r2SCAN+rVV10 predicts that YPS4 in P-1 (at 600 K) has a κ-weighted median phonon group velocity for transport along the most conductive direction of 2.0 km s⁻¹ and a median relaxation time τ of the heat carriers in the direction of maximum thermal conductivity of 5.3 ps.